Q: What does DFT-r2SCAN give for AlB2-type YB2 [P6/mmm] (at 600 K) (remark: metallic, and in good metals electrons carry most of the heat; by r2SCAN, their part is 50 W/(m K) at 300 K; the lattice part leaves out scattering by electrons, so may be too high)?
A: The phononic part of the thermal conductivity is 19 W/mK, the phonon thermal conductivity of the isotopically pure crystal is 19 W/mK, the lattice contribution to the thermal conductivity with 100 nm grains is 12 W/mK, the lattice component of thermal diffusivity is 5.9 mm²/s, the isochoric heat capacity per unit volume is 3.12 MJ/(m³ K) and the heat-capacity-weighted anharmonic linewidth-to-frequency ratio in percent is 1.8.

Q: What does DFT-r2SCAN give for Cu1 O7 V2 Zn1 [No. 5] (at a temperature of 300 K)?
A: The phononic part of the thermal conductivity is 1.7 W/mK, the phonon thermal conductivity of the isotopically pure crystal is 1.7 W/mK, the lattice contribution to the thermal conductivity with 100 nm grains is 1.5 W/mK, the lattice component of thermal diffusivity is 0.75 mm²/s, the isochoric heat capacity per unit volume is 2.33 MJ/(m³ K) and the heat-capacity-weighted anharmonic linewidth-to-frequency ratio in percent is 4.2.

Q: What does r2SCAN+rVV10 give for sulvanite-type copper tantalum telluride (at a temperature of 600 K)?
A: The phononic part of the thermal conductivity is 2.3 W/mK, the phonon thermal conductivity of the isotopically pure crystal is 2.3 W/mK, the lattice contribution to the thermal conductivity with 100 nm grains is 1.5 W/mK, the lattice component of thermal diffusivity is 1.5 mm²/s, the isochoric heat capacity per unit volume is 1.59 MJ/(m³ K) and the heat-capacity-weighted anharmonic linewidth-to-frequency ratio in percent is 3.0.

Q: What does r2SCAN+rVV10 give for Sc2Te3 (scandium sesquitelluride) [No. 148] (at a temperature of 300 K)?
A: The phononic part of the thermal conductivity is 3.5 W/mK, the phonon thermal conductivity of the isotopically pure crystal is 3.5 W/mK, the lattice contribution to the thermal conductivity with 100 nm grains is 2.2 W/mK, the lattice component of thermal diffusivity is 2.6 mm²/s, the isochoric heat capacity per unit volume is 1.33 MJ/(m³ K) and the heat-capacity-weighted anharmonic linewidth-to-frequency ratio in percent is 1.6.